r2SCAN gives alpha-IrV [Cmmm, No. 65] (uniaxially strained by -2.4% along [010]) (remark: without LO-TO splitting) a highest optical phonon frequency at Γ of 340 1/cm.

MACE-MPA-0 (machine-learned potential) predicts that TiCo3Ga4 [P4/mmm] (remark: without LO-TO splitting) has a highest optical phonon frequency at Γ of 240 1/cm.

PBEsol gives Ti3VC2Ga2 [P3m1] (remark: without LO-TO splitting) a highest optical phonon frequency at Γ of 678 1/cm.

MACE-MPA-0 (machine-learned potential) gives Zr2PdIrCu2In2 [P-4m2] (remark: without LO-TO splitting) a highest optical phonon frequency at Γ of 179 1/cm.